Computed values

V_O complex with 2 N replacing 2 neighboring O, near the a-SiO2/a-InGaZnO4 interface, d_int = 1.3 Å (in a-InGaZnO4, from interface #1)
functional: HSE06
remark: one site in one model; a metastable level; the glass itself may hold the carrier; includes a wider rearrangement of the stack; an unsure charge correction; this method missed its lab check
defect level (+2/+1) above EV of a-InGaZnO4: 2.25 eV

O_i point defect near the interface of a-HfO2 on a-InGaZnO4, 1.8 Å into the amorphous HfO2 from interface 1, bonded to 3 Hf at charge +2, bonded to 1 Ga + 2 Hf + 1 In at charge -2
functional: HSE06
remark: one site in one model; a metastable level; the defect moves or rebonds away from this site; its depth differs with its charge; this method missed its lab check
defect level (-1/-2) above EV of a-InGaZnO4: 1.08 eV
EC − Et (-1/-2, a-InGaZnO4): 1.55 eV
defect level (-1/-2) above EV of a-HfO2: 0.77 eV
EC − Et (-1/-2, a-HfO2): 4.79 eV

O_i point defect near the interface of a-Al2O3 on a-InGaZnO4, 0.8 Å into the amorphous InGaZnO4 from interface 1, bonded to 1 O at charge +2, bonded to 1 Al + 1 Ga + 1 Zn at charge -2
functional: HISS
remark: one site in one model; includes a wider rearrangement of the stack; the defect moves or rebonds away from this site; not converged with the cell's size; the same calculation in HSE06 missed its lab check
defect level (+1/-2) above EV of a-InGaZnO4: 1.90 eV